Computed values

HSE06 ΔSCF on r²SCAN+rVV10 geometries run on unpassivated silicon (100) in the p(2×2) tilted-dimer structure, C atom (bonded to 3 H and Si; one of 6 alike) of intact adsorbed SiMe3(NHSiMe3), coverage 0.85 per nm² (remark: its lab check passed, but had no case like this; at best metastable, as a reacted form is lower) finished: C 1s core ionization energy (relative to the vacuum level of the surface with no adsorbate, calibrated using one experimental peak) = 289.43 eV
HSE06 ΔSCF run on Al₂O₃/GaN(0001), N atom (bonded to 3 Ga at 1.91 to 2.00 Å and 1 Al at 1.92 Å; 2.4 Å from the defect's centre; 0.7 Å into the GaN from the interface at the N face (000-1) of GaN) at interstitial H (charge -1; 2.2 Å into the GaN from the interface at the N face (000-1) of GaN) in a stack (remark: atoms' shifts narrowly missed their lab check; one small model of the interface; the glass has partly ordered) finished: N 1s core-level shift relative to the mean binding energy inside defect-free GaN = -0.85 eV
transition-state theory on ωB97M-V//PBE0-D3(BJ) run on the gas-phase reaction B(NEtMe)3 + HF → BF(NEtMe)2 + HNEtMe (remark: not checked against measurements; the barrier from the reactants' complex may be much higher) finished: log10(k_obs/s⁻¹) under pseudo-first-order conditions, 100 Pa co-reactant, 200 °C = -2.1, log10(k_obs/s⁻¹) under pseudo-first-order conditions, 100 Pa co-reactant, 300 °C = -1.3, log10(k_obs/s⁻¹) under pseudo-first-order conditions, 100 Pa co-reactant, 400 °C = -0.7
GGA-PBEsol run on La_Hf in the TiN(001)/m-HfO₂(010)/TiN(001) stack with 7.5 excess O per nm², 3.0 Å from the electrode's outer plane at interface 1, in the monoclinic HfO2, at a site bonded to 7 O, 9.4×10¹³ per cm² (remark: one site in one model; includes another atom's leaving its site; includes a wider rearrangement of the stack; only its sign was checked against measurements) finished: change in the barrier to electrons at the gate electrode (positive when the effective work function goes up) = 0.24 eV